Simulation summary

- native oxide of Co metal (wurtzite CoO(0001) model, 5.7 bridging OH groups per nm²), reaction O-H* + SiMe2(NMe2)2 → O-SiMe2(NMe2)* + HNMe2 (SiMe2(NMe2)2 = bis(dimethylamino)dimethylsilane), lateral cell area 1.40 nm², under 10 Pa of gas: transition-state theory on r2SCAN+rVV10 (remark: not checked against measurements; with estimated vibrations) Arrhenius activation energy for product desorption into the gas phase at 250 °C 0.38 eV, log10 of the attempt frequency for desorption of the volatile product in s⁻¹ at 250 °C 16.3, log10 of the desorption rate constant of the gaseous product in s⁻¹ at 250 °C 12.7
- pristine (100) surface of TiN, reaction Si2Cl6 → SiCl3* + SiCl3* at a full inhibitor layer of aniline (bound by aniline → C6H6N* + ½ H2; 4.5 per nm²), 1.78 nm² supercell: rev-vdW-DF2//r2SCAN+rVV10 (remark: not checked against measurements; a product has no bond to the surface, and might desorb; other bonds change too; the inhibitors move aside, over an unknown barrier) reaction energy from the separated reactants to the adsorbed products 2.49 eV
- chlorinated monoclinic HfO2(-111), with 2.3 terminal Cl and 6.9 bridging Cl per nm², methoxo(methyl)bis(methylcyclopentadienyl)hafnium adsorbed, 1.31 nm² cell: HSE06-D3(BJ)//r2SCAN+rVV10 (remark: not checked against measurements; includes the strain of a crowded layer) non-dissociative adsorption energy (negative if bound) -0.96 eV
- dried amorphous SiO2, with strained, exposed Si and 1.4 free OH per nm², reaction RuCp2 → Ru(C5H5)* + C5H5* (opening one of the surface's Si-O bonds; RuCp2 = bis(cyclopentadienyl)ruthenium), 1.45 nm² cell, gas at 10 Pa: transition-state theory on r2SCAN+rVV10 (remark: this method missed its lab check on sticking probabilities; an unconfirmed saddle; one patch of a glass that a learned potential made; the product can fall back, so it assumes a further step that takes 1 s; the slab has a lower form; with estimated vibrations) log10(r_net / s⁻¹) per site at 150 °C, competing reactions neglected -12.8, log10(r_net / s⁻¹) per site at 250 °C, competing reactions neglected -12.6, log10(r_net / s⁻¹) per site at 350 °C, competing reactions neglected -12.5, log10(r_net / s⁻¹) per site at 450 °C, competing reactions neglected -12.3
- wurtzite CoO(0001) with 5.7 bridging OH per nm² (a model of cobalt's native oxide) versus amorphous SiO2 with 4.1 OH per nm², initial uptake of dicarbonyl(cyclopentadienyl)(ethyl)ruthenium with no inhibitor, precursor at 10 Pa: transition-state theory on optB88-vdW//r2SCAN+rVV10 (no better than guessing on published processes) (remark: r2SCAN+rVV10 missed its lab check on sticking probabilities; first steps on ideal surfaces, not a film's selectivity; one patch of a glass that a learned potential made; the slab has a lower form; this approach missed its lab check on selectivity; this method nearly closes the oxide's gap; uptake on SiO2 is rough) base-10 logarithm of the oxidized-Co-to-SiO2 uptake rate ratio at 150 °C -5.7, base-10 logarithm of the oxidized-Co-to-SiO2 uptake rate ratio at 250 °C -4.8, base-10 logarithm of the oxidized-Co-to-SiO2 uptake rate ratio at 350 °C -4.1
- amorphous MoO3 with 4.1 OH per nm² (a model of molybdenum's native oxide), reaction O-[C4H12NSi]* + MoO2Cl2 → O-MoO2Cl* + [C4H12NSi]Cl at a full inhibitor layer of bis(dimethylamino)dimethylsilane (bound by SiMe2(NMe2)2 + H* → SiC4H12N* + C2H7N; 2.0 per nm²), less one molecule per cell,, 1.46 nm² cell: r2SCAN+rVV10 (remark: one patch of a glass that a learned potential made) QTAIM charge of the reacting O atom at the transition state -1.22 e, QTAIM charge of the reacting Si atom at the transition state 2.97 e, QTAIM charge of the reacting Mo atom at the transition state 2.55 e, QTAIM charge of the reacting Cl atom at the transition state -0.69 e
- hydroxylated (0001) surface of wurtzite ZnO with 5.6 bridging OH groups per nm², reaction C4H9S* → C4H8 + SH* at a full inhibitor layer of butanethiol (bound by BuSH + OH* → C4H9S* + H2O; 5.5 per nm²), 1.44 nm² supercell: transition-state theory on optB88-vdW//r2SCAN+rVV10 (remark: r2SCAN+rVV10 missed its lab check on layers' densities and losses; the polar slab has an unscreened field) Arrhenius activation energy of the forward reaction at 250 °C 2.60 eV, 250 °C rate constant in the forward direction, as log10(k/s⁻¹) -11.0, log10 of the reverse rate constant in s⁻¹ at 250 °C -5.6, Arrhenius activation energy for product desorption into the gas phase at 250 °C 0.49 eV, log10 of the desorption rate constant of the gaseous product in s⁻¹ at 250 °C 11.1
- bare (110) face of tungsten, reaction Mo(MeCp)(CO)2(NO) → O* + C8H7MoNO2* (Mo(MeCp)(CO)2(NO) = dicarbonyl(methylcyclopentadienyl)(nitrosyl)molybdenum) at a full inhibitor layer of butanethiol (bound by BuSH → C4H9S* + ½ H2; 6.1 per nm²), less one molecule per cell,, 1.48 nm² supercell: r2SCAN+rVV10 (remark: not checked against measurements; a spectator ligand has slipped on or left its metal; the inhibitors move aside, over an unknown barrier; the reference layer relaxed to a lower form) reaction energy from the separated reactants to the adsorbed products -2.70 eV
- amorphous Al2O3 with 7.2×10¹⁴ OH/cm², reaction O-H* + MoO2Cl2 → O-MoO2Cl* + HCl at a full inhibitor layer of acetylacetone (enol) (bound by Hacac + OH* → C5H7O2* + H2O; 3.6 per nm²), less one molecule per cell,, lateral cell area 1.11 nm², under 10 Pa of gas: transition-state theory on r2SCAN+rVV10 (remark: not checked against measurements; from a constrained structure, not a true saddle; one patch of a glass that a learned potential made; the slab has a lower form; the top may be a constrained point on the way into the layer; with estimated vibrations) kB T² d ln k/dT for the reaction from the adsorbed state at 400 °C 0.17 eV, log10(A / s⁻¹) for the reaction from the adsorbed state at 400 °C 11.3
- bare Ru(0001), reaction Ru(acac)2(CO)2 → Ru(acac)2(CO)* + CO* (Ru(acac)2(CO)2 = bis(acetylacetonato)dicarbonylruthenium) at a full inhibitor layer of acetylacetone (enol) (bound by Hacac → C5H7O2* + ½ H2; 2.5 per nm²), 1.57 nm² cell: r2SCAN+rVV10 (remark: not checked against measurements; a higher saddle may lie on the way; from a constrained structure, not a true saddle) transition-state energy relative to the separated reactants 0.24 eV, Ea from the adsorbed state 1.43 eV, ΔETS = ETS(with inhibitor) − ETS(without inhibitor), best site on each surface 4.05 eV
- Cl-covered Cu(100) (θ = 0.5 ML, fourfold hollow, c(2×2)), reaction RuO4 → RuO3(Cl)* + O* (insertion of its Ru=O into the surface's bond to Cl, with what it took from the surface in brackets, in which further bonds part too), lateral cell area 1.01 nm², under 10 Pa of gas: transition-state theory on optB88-vdW//r2SCAN+rVV10 (remark: r2SCAN+rVV10 missed its lab check on sticking probabilities; a higher saddle may lie on the way; other bonds change too; the product can fall back, so it assumes a further step that takes 1 s; the saddle may be that of another motion) log10(r_net / s⁻¹) per site at 150 °C, competing reactions neglected -12.0, log10(r_net / s⁻¹) per site at 250 °C, competing reactions neglected -11.0, log10(r_net / s⁻¹) per site at 350 °C, competing reactions neglected -11.2, log10(r_net / s⁻¹) per site at 450 °C, competing reactions neglected -11.3
- amorphous InGaZnO4 with 6.9×10¹⁴ OH/cm², reaction O-H* + HfCp(NMe2)3 → O-Hf(C5H5)(NMe2)2* + HNMe2 (HfCp(NMe2)3 = (cyclopentadienyl)tris(dimethylamido)hafnium), lateral cell area 1.16 nm², under 10 Pa of gas: transition-state theory on HSE06-D3(BJ)//r2SCAN+rVV10 (remark: r2SCAN+rVV10 missed its lab check on sticking probabilities; a lower path may exist; one patch of a glass that a learned potential made; the slab has a lower form; with estimated vibrations) log10(r_net / s⁻¹) per site at 150 °C, competing reactions neglected 1.0, log10(r_net / s⁻¹) per site at 250 °C, competing reactions neglected 3.2, log10(r_net / s⁻¹) per site at 350 °C, competing reactions neglected 4.0, log10(r_net / s⁻¹) per site at 450 °C, competing reactions neglected 3.5